Simulation summary

## low-density a-InGaZnO$_{4}$ (ρ = 4.75 g/cm³), O atom (bonded to 4 Zn at 1.95 to 2.03 Å), pristine structure from quench run 2
LAK on r²SCAN geometries results
remark: such values missed their lab check; a learned potential made the glass
electric quadrupole coupling constant C_Q of the O-17 nucleus: 2.87 MHz